DFT results

titanium niobium carbide (TiNbC2) [Fd-3m] by PBE (remark: doubtful: it includes the strain energy of another functional's geometry) => energy per atom referenced to the R-3m atomic arrangement 0.044 meV atom⁻¹
AlBNAs [R3m], -2.25% biaxial strain in the (0001) plane by PBE => V/N 12 Å³/atom
lanthanum gold silicide (LaAu2Si2) [I4/mmm] by MS2 (remark: doubtful: it includes the strain energy of another functional's geometry) => formation enthalpy -0.6 eV per atom
barium tin nitride (BaSnN3) [Pm-3m], at p = 3 GPa by LDA => V/N 14 Å³/atom